Simulation summary

| Crystal | Symmetry | Case | Functional | Remark | Result |
|---|---|---|---|---|---|
| Ru(0001) with 1.0 F per nm² on its terrace | - | etch step *RuO2 + *F → RuO2F(g) (the Ru is an adatom, and takes F from the terrace), 1.01 nm² cell | rev-vdW-DF2//r2SCAN+rVV10 | not checked against measurements; a higher saddle may lie on the way; the open-shell product is less sure | overall barrier (largest rise from any state to a later one, desorption included) 4.65 eV |
| a bilayer of α-In2Se3 (fourfold side down) on α-In2Se3 (fourfold side up) in AcBbA BcCaB stacking | - | under a vertical pressure of 1 GPa, sites lettered from the bottom, anions in capitals | HSE06 on r2SCAN+rVV10 geometries | not checked against measurements; a layer's own planes slip at some shifts, so it may keep its form only by symmetry | mean electrostatic potential at the upper layer's atoms minus the lower's -0.4 mV |
| chlorinated α-Al2O3(0001), with 5.1 terminal Cl and 5.1 bridging OH per nm² | - | etch step *AlCl + *OH + HCl(g) → *AlCl-Cl + H2O(g) (HCl turning OH into H2O), 1.37 nm² cell | r2SCAN+rVV10 | - | Al-Cl distance at the transition state (a bond that the reaction forms) 2.31 Å; O-H distance at the transition state (a bond that the reaction forms) 1.14 Å; Cl-H distance at the transition state (a bond that the reaction breaks) 1.61 Å; O-Al distance at the transition state (a bond that the reaction breaks, shortest of 3) 2.03 Å; O-Al distance at the transition state (a bond that the reaction breaks, longest of 3) 2.49 Å; lower bound on the transition state's imaginary frequency 103 cm-1 |
| dissociation of adsorbed CH₃CHNCH₃ into adsorbed CH₃CNCH₃ and H on the Al/Ir-terminated IrAl(110) surface | - | - | harmonic transition-state theory on r2SCAN+rVV10//rev-vdW-DF2 | the same calculation in rev-vdW-DF2 missed its lab check on barriers | log10 of the forward rate constant in s⁻¹ (200 °C) 10.1; log10 of the forward rate constant in s⁻¹ (300 °C) 10.7; log10 of the forward rate constant in s⁻¹ (400 °C) 11.2; log10 of the backward rate constant in s⁻¹ (300 °C, per site at unit coverages) 1.8; log10 of the reaction probability per collision from the gas (300 °C) 0.0 |
| hexagonal lanthanum oxide | No. 164 | vacant La site (Va_La), charge -2, spin 1/2, about Cs symmetry, nucleus: O with 1 O at 2.41 Å and 6 La at 2.73 to 2.87 Å, with the most spin | HSE | this charge is never the stable one; the state is in doubt | principal ¹⁷O hyperfine value (smallest in size) 46.4 MHz; principal ¹⁷O hyperfine value (middle in size) 47.1 MHz; principal ¹⁷O hyperfine value (largest in size) -259 MHz; core-polarization part of the isotropic ¹⁷O hyperfine coupling 89.1 MHz |
| the aqueous conversion of [HfF2(OH)3(H2O)]⁻ (octahedral, singlet) to [HfF2(OH)3(H2O)2]⁻ (pentagonal bipyramidal, singlet) | - | balanced by liquid water | ωB97M-V/SMD//B3LYP-D4 with no outer waters | not checked against measurements | standard Gibbs energy change at 25 °C 29.2 kJ/mol |
| boron nitride | No. 216 | Na interstitial (Naᵢ), q = +1, without phonon-carrier scattering | HSE06 (partly with r2SCAN force constants) + T-matrix and Boltzmann transport | the same calculation in r2SCAN missed its lab check on dopants that give free carriers; the defect's scattering is probably a little low | threshold defect concentration (lowering the lattice thermal conductivity at 300 K by 10%) 3.2e+18 cm⁻³; threshold defect concentration (lowering the lattice thermal conductivity at 300 K by 50%) 4.8e+19 cm⁻³ |
| F_i defect in amorphous In-Ga oxide, cation ratio In:Ga = 1:5 | - | site where it relaxes to a fluoride ion in the -1 charge state, F coordinated to Ga (2.00 Å) and In (2.22 Å), Fermi level at the CBM, relative to ½F₂ | HSE06 (relaxed in HSE06) | a learned potential made the glass; not checked against measurements; one site in one model | formation energy (charge -1) -3.20 eV |
| the gas-phase dissociative ionization e⁻ + ZnFBr → ZnF + Br⁺ + 2 e⁻ | - | - | CCSD(T)//ωB97X-D3(BJ) | not checked against measurements | thermochemical threshold energy at 0 K 15.59 eV |
| beta-silicon nitride | - | Sb substitutional on N (Sb_N), 3-fold Si-coordinated N site, mean distance 1.74 Å, total magnetic moment 1 μB for q = +3 and 0 μB for q = +2, metastable configuration for q = +2 | HISS + one-dimensional multiphonon theory with HSE06 coupling | it has rearranged away from the named sites; the repulsion is overstated; such values missed their lab check badly, and real capture can be far faster | direct multiphonon capture cross-section at 300 K (hole capture at charge +2) 6.2e-22 cm² |
| a single Ru adatom on two layers of pseudomorphic Ni on Cu(111) | - | - | r2SCAN+rVV10 | this method missed its lab check on metal adatoms; the added element's arrangement is assumed | adsorption energy from the free atom (negative if bound) -4.591 eV |
| gaseous Ir(SiH3)(CO)4 | - | name: tetracarbonyl(silyl)iridium | r2SCAN-D4//ωB97X-D3(BJ) | not checked against measurements | vertical ionization energy 9.10 eV; adiabatic ionization energy 7.93 eV; adiabatic electron affinity 1.22 eV; anion vertical detachment energy 2.24 eV |
| amorphous InGaZnO4 (cooled at 3 K/ps) | - | O atom (bonded to 2 Ga and 1 Zn; 3.12 Å from the defect) at an O vacancy holding one H (charge -1; as H on metal; the missing O was bonded to 2 Ga and 1 Zn; nearest metals Ga at 1.6 Å, Zn at 1.7 Å, Ga at 2.1 Å, Ga at 3.1 Å and Zn at 3.5 Å) | LAK on r2SCAN geometries | such values missed their lab check; a learned potential made the glass; it may ionize in a larger cell; metals trap two of the electrons, and in HSE06 such forms are almost never as stable as charge +1 | quadrupole coupling C_Q of ¹⁷O 5.09 MHz |
| O-covered Ir(111) (3.9 O atoms per nm² on the terrace) | - | etch step *IrO2 + *O → IrO3(g) (the Ir is an adatom, and takes O from the terrace), in-plane supercell area: 1.02 nm2 | transition-state theory on RPBE//r2SCAN+rVV10 | not checked against measurements; a higher saddle may lie on the way; its electronic state is in doubt; the products lie above the transition state | log10 of the rate constant of crossing the barrier in s⁻¹ (25 °C) -4.0; log10 of the rate constant of crossing the barrier in s⁻¹ (250 °C) 3.3; log10 of the rate constant of crossing the barrier in s⁻¹ (600 °C) 7.2 |
| SiH₂CH₃(ads) → CH₃(ads) + SiH₂(ads) on CoSi₂(111) with Si termination | - | - | harmonic transition-state theory on optB88-vdW//rev-vdW-DF2 | the same calculation in rev-vdW-DF2 missed its lab check on barriers | log10 of the forward rate constant in s⁻¹ (200 °C) 3.9; log10 of the forward rate constant in s⁻¹ (300 °C) 5.3; log10 of the forward rate constant in s⁻¹ (400 °C) 6.3; log10 of the backward rate constant in s⁻¹ (300 °C, per site at unit coverages) 5.5 |
| aqueous speciation reaction [MoO₂(OH)₂(H₂O)] + C₃H₄O₄ = [MoO₂(C₃H₃O₄)(OH)(H₂O)] + H₂O | - | ligand, in any protonation state: malonate | DLPNO-CCSD(T)/CBS//B3LYP-D4 plus ωB97M-V/SMD solvation with no outer waters | not checked against measurements, and ωB97M-V/SMD's mean absolute error on binding constants is 8.1 log units | log10 of the equilibrium constant at 25 °C 1.4 |
| cristobalite-like germanium diselenide | No. 122 | P interstitial (Pᵢ) | DD-RSH-CAM | a lower state may be missing; this method missed its lab check | transition level above valence band (+1/0) 1.04 eV; transition level below conduction band (+1/0) 1.83 eV; transition level above valence band (0/-1) 1.34 eV; transition level below conduction band (0/-1) 1.54 eV |
| HCHO adsorbed on bare Rh(111) | - | coverage 1.01 per nm², intact | RPBE | - | shortest bond from adsorbate C to surface Rh 2.09 Å |
| (2×1)-reconstructed Si(100) surface with each dimer capped by one NH₂ and one H and all NH₂ on the same side of the row | - | band of the rock of CH3 bonded to Si (the 2nd highest in wavenumber of 3 such; 2 modes per cell) at the reacting site after the step N-H* + SiMe3(NMe2) → N-SiMe3* + HNMe2, slab model with a cell area of 1.2 nm² | r2SCAN+rVV10 | the product may have lower forms | harmonic wavenumber of the band's lowest mode 755 cm-1; harmonic wavenumber of the band's highest mode 760 cm-1 |
| clean molybdenum (110) surface | - | reaction Mo(NtBu)2(NMe2)2 → Mo(NtBu)(NMe2)2* + NtBu* (Mo(NtBu)2(NMe2)2 = bis(tert-butylimido)bis(dimethylamido)molybdenum) at a full inhibitor layer of bis(dimethylamino)dimethylsilane (bound by SiMe2(NMe2)2 → SiC6H17N2* + ½ H2; 2.0 per nm²), less one molecule per cell,, 1.54 nm² supercell, gas pressure 10 Pa | transition-state theory on r2SCAN+rVV10 | not checked against measurements; an unconfirmed saddle; the inhibitors move aside, over an unknown barrier; with estimated vibrations | Arrhenius activation energy of the reaction from the adsorbed state (250 °C) 0.18 eV; log10 of the prefactor of the reaction from the adsorbed state in s⁻¹ (250 °C) 13.1; log10 of the rate constant of the reaction from the adsorbed state in s⁻¹ (250 °C) 11.4; log10 of the reverse rate constant in s⁻¹ (250 °C) 5.9; log10 of the forward rate per site in s⁻¹, ignoring the reverse reaction (250 °C) 4.1 |
| amorphous 1:2:1 indium-gallium-zinc oxide | - | O atom (neighbours Ga at 1.94 Å (which has 5 O), Ga at 1.97 Å (4 O), Zn at 2.09 Å (3 O), In at 2.20 Å (5 O); 2.48 Å from the defect) at an O vacancy (charge +1; the missing O was bonded to 1 Ga and 3 Zn; nearest metals Zn at 1.8 Å, Zn at 1.8 Å, Zn at 2.1 Å, Ga at 2.7 Å and In at 3.5 Å) | HSE06 on r2SCAN geometries | a learned potential made the glass; it may ionize in a larger cell; this form is never the stable one in HSE06 | net s spin on the atom (in its PAW sphere) 0.005 electrons; net p spin on the atom (in its PAW sphere) 0.025 electrons |
| gas-phase dissociative electron attachment e⁻ + Hf(vinyl)Cl3 → HfCl3 + C2H3⁻ | - | - | ωB97M-V//ωB97X-D3(BJ) | not checked against measurements | thermochemical threshold energy at 0 K 3.05 eV |
| titanium nitride | No. 225 | randomly distributed Al_Ti substitutional defects, defect-to-lattice-site ratio 5.8:100, corresponding to 12% of the titanium positions | GGA-PBEsol | - | root-mean-square displacement of the atoms from their lattice sites 0.04 Å; largest principal strain against the perfect crystal at equal volume (in any cell, uncertain by up to 2 points) 0.2 % |
| clean (110)-oriented RuAl surface | - | N atom (bonded to 2 C and Si) of intact adsorbed SiH(NMe2)3, 1.00 nm⁻² coverage | r2SCAN ΔSCF on r2SCAN+rVV10 geometries | not checked against measurements; at best metastable, as a reacted form is lower; the hole is probably overscreened in this small cell; a charge-transfer final state, so the main line may lie higher | core-level N 1s binding-energy shift (relative to N bonded to 2 C and Si in gaseous SiH(NMe2)3, after adding the adsorbate-free surface's work function) 0.66 eV; final-state (screening) part of the N 1s shift (relative to N bonded to 2 C and Si in gaseous SiH(NMe2)3, after adding the adsorbate-free surface's work function) -1.29 eV |